Calculated properties

DD-RSH-CAM gives the Pᵢ defect in indium antimonide-I (remark: a lower state may be missing; this method missed its lab check) a highest stable charge of 1 e and a lowest stable charge of 0.00 e.

HSE06 predicts that the Sb_Sc defect in bixbyite scandium oxide (lattice site of multiplicity 8 and Wyckoff letter a, bonded to 6 O, bond lengths averaging 2.12 Å) (remark: a further charge may be stable) has a highest stable charge of 2 e and a lowest stable charge of 0.00 e.

HSE06 predicts that Ru on Pb's site in tetragonal PbTiO3 [P4mm] (remark: a further charge may be stable) has a highest stable charge of 4 e and a lowest stable charge of -2 e.

r2SCAN+rVV10 with HSE06 band edges predicts that the Hf_Zn defect in zinc-blende ZnTe has a highest stable charge of 2 e.

DD-RSH-CAM predicts that the Cuᵢ defect in α-arsenic triselenide (remark: a lower state may be missing; a charge may not be stable; this method missed its lab check) has a highest stable charge of 2 e.

r2SCAN with HSE06 band edges gives Re on Ga's site in wurtzite GaN [P63mc] (remark: a further charge may be stable; a charge may not be stable) a highest stable charge of 4 e.

HSE06 predicts that the Hf_Zn defect in indium gallium zinc oxide [R3m, rhombohedral] (remark: a further charge may be stable) has a highest stable charge of 2 e and a lowest stable charge of 0.00 e.

DD-RSH-CAM predicts that the H_N defect in α-silicon nitride [P31c, trigonal] (lattice site of multiplicity 2 and Wyckoff letter a, bonded to 3 Si, bond lengths averaging 1.73 Å) (remark: a further charge may be stable) has a highest stable charge of 2 e.

DD-RSH-CAM gives the Li_Zn defect in zinc-blende ZnSe [F-43m, cubic] (remark: a further charge may be stable; this method missed its lab check) a highest stable charge of 1 e and a lowest stable charge of -1 e.

HSE06 gives Sn on In's site in zinc-blende InP [F-43m] (remark: this method missed its lab check) a highest stable charge of 1 e and a lowest stable charge of 0.00 e.

DD-RSH-CAM gives interstitial C in alpha-GeSe [Pnma] (remark: a charge may not be stable; a lower state may be missing; a further charge may be stable; this method missed its lab check) a highest stable charge of 2 e.

HSE06 predicts that interstitial Al in Si2ON2 [Cmc21] (remark: a lower state may be missing; this method missed its lab check) has a highest stable charge of 3 e and a lowest stable charge of -3 e.